Calculated properties

We ran r²SCAN on Nd2AlGe6 (C2/m) (remark: metallic, and in good metals electrons carry most of the heat) and found that its bulk/shear modulus ratio is 1.73, its longitudinal elastic wave velocity (vl) is 4.63 km s⁻¹, its speed of sound (transverse waves) is 2.65 km s⁻¹, its vm is 2.94 km s⁻¹, its Debye temp. is 317 K and its κ_min is 0.72 W/m-K.

When BaIn2 (Imma) is calculated with r²SCAN, the imaginary dielectric function ε2 (interband only) at 0.5 eV is 28, the imaginary dielectric function ε2 (interband only) at 0.75 eV is 23, the imaginary dielectric function ε2 (interband only) at 1 eV is 21, the imaginary dielectric function ε2 (interband only) at 1.25 eV is 28, the imaginary dielectric function ε2 (interband only) at 1.5 eV is 27 and the imaginary dielectric function ε2 (interband only) at 2 eV is 30.

We ran r2SCAN+rVV10 on the 155Gd Mössbauer parameters of NaGdTe2 (R-3m) and found that its Gd isomer shift relative to the SmPd3 source is 0.54 mm/s, its eQV_zz(Gd) is 0.03 mm/s, its electric field gradient Vzz at Gd is 0.071 ×10²¹ V/m² and its asymmetry parameter of the electric field gradient at Gd is 0.73.

When Pt6CuAl (P4/mmm) is calculated with r²SCAN, the DOS at the Fermi level (SOC included) is 0.98 per eV per atom and the E_coh with spin-orbit coupling is 5.19 eV/atom.

We ran r²SCAN on MgHf3Zr2N6 (C2/m) and found that its nearest-neighbour bond length d(Hf–N) is 2.20 Å, its nearest-neighbour bond length d(Mg–N) is 2.26 Å and its nearest-neighbour bond length d(Zr–N) is 2.30 Å.

When VWSn (I4/mmm) is calculated with r²SCAN (remark: metallic, and in good metals electrons carry most of the heat), the bulk/shear modulus ratio is 1.98, the longitudinal elastic wave velocity (vl) is 4.84 km s⁻¹, the speed of sound (transverse waves) is 2.66 km s⁻¹, the vm is 2.97 km s⁻¹, the Debye temp. is 337 K and the κ_min is 0.82 W/m-K.

When InCr2F6 (C2) is calculated with r2SCAN+U, the largest sphere-integrated spin magnetisation is 3.14 μ_B.

We ran r²SCAN on TiPtP (Pnma) and found that its calculated band gap in the presence of spin-orbit coupling is 0.00 eV.

We ran r²SCAN on Pt6InAs (P4/mmm) and found that its mean atomic volume is 15.9 Å^3/atom.

We ran r²SCAN on Zr2ON2 (P1) and found that its me* (19° from [101]) is 0.66 m₀, its me* (17° from [10−1]) is 0.71 m₀ and its electron effective mass at 15° from the normal to the ac plane is 0.81 m₀.

When Tl2Cu3(AsF6)F6 (R-3m) is calculated with r2SCAN+U+rVV10, the calculated energy gap for the semiconducting spin direction is 3.28 eV.

We ran r²SCAN on SrY5In3 (P63/mcm) and found that its magnetic moment per atom is 0.19 μB/atom.

When C20H20N2NiO10 (P-1) is calculated with r2SCAN+rVV10, the net magnetization is 0.049 T.

When La2PdSn6 (Amm2) is calculated with r²SCAN, the density of states at the Fermi energy is 0.28 per eV per atom.

We ran r²SCAN on ordered LaAgGe0.5Si0.5 (P-6m2) and found that its bare Drude plasma energy is 1.82 eV, its lowest bare plasma energy over all polarisations is 0.94 eV, its lowest-energy plasmon is 12.69 eV, its percentage of solar radiation absorbed by an opaque slab is 50 %, its T_lum (film thickness 10 nm) is 33 % and its hyperbolic bandwidth is 0.00 eV.

When La2Ir2Au (Immm) is calculated with r²SCAN (remark: elastically unstable), the single-crystal elastic constant C11 is 164 GPa, the single-crystal elastic constant C12 is 99.0 GPa, the single-crystal elastic constant C13 is 75.5 GPa, the single-crystal elastic constant C22 is 147 GPa, the single-crystal elastic constant C23 is 63.2 GPa and the single-crystal elastic constant C33 is 172 GPa.